compound; symmetry; case; theory; remark; result
Hg₂MgZn₅S₄Te₄; P1, No. 1; -; TPSS; doubtful: it includes the strain energy of another functional's geometry; enthalpy of formation -0.47 eV/atom
Hf₄SSe₆Te; Pm, No. 6; neutral Se vacancy (site 1 of 6), supercell size: 24 atoms; PBE+D3(BJ); doubtful: the moment doesn't fit the electron count, so bands are partly filled on this k-mesh; calculated occupied-unoccupied gap 0.000 eV
InAlAsSb; R3m, No. 160; neutral Sb-on-Al antisite defect, supercell size: 28 atoms; r2SCAN; -; mean density of states in a window of roughly ±0.4 eV centred on EF 0.385 states/eV per atom
TaRu₃(1 1 1) surface; Pm3̄m, No. 221; 8.9 Å thin film; r2SCAN; -; mean density of states in a window of roughly ±0.2 eV centred on EF 0.999 states/eV per atom